Calculated properties

Cd2SeTe in P4/nmm, (100) surface, 4.2 Å film by DFT (r2SCAN) → surface energy 0.30 J/m2
Ba4N2HBr in R-3m, (11-20) surface, 6.0 Å film by r2SCAN+D3(BJ)-ATM → surface energy 0.67 J/m2
Hf3RhCo2Al3 in P-62m, (10-10) surface, 11.9 Å film by hybrid DFT (HSE06) (remark: doubtful: it includes the strain energy of another functional's geometry) → surface energy 2.32 J/m2
CuSiAsS(11-20) slab in R3m, rhombohedral, 3.8 Å thick layer by hybrid DFT (HSE06) (remark: doubtful: it includes the strain energy of another functional's geometry) → surface energy 0.47 J/m2
MgYAu$_2$ intermetallic in P6$_3$/mmc, hexagonal, (10-10) slab, 12.0 Å thick layer by PET-MAD-S 1.6 (machine-learned potential) → surface energy 1.43 J/m2
Ru2CuO6 in P42/mnm, (100) surface, 9.0 Å film by vdW-DF (remark: doubtful: it includes the strain energy of another functional's geometry) → surface energy 1.10 J/m2
LaNiCu2 in R3m, (11-20) surface, 6.2 Å film by DFT (r2SCAN) → surface energy 1.32 J/m2
ytterbium bromide (YbBr$_2$) in Pbcn, orthorhombic, (001) slab, 10.8 Å thick layer by hybrid DFT (HSE06) → surface energy 0.26 J/m2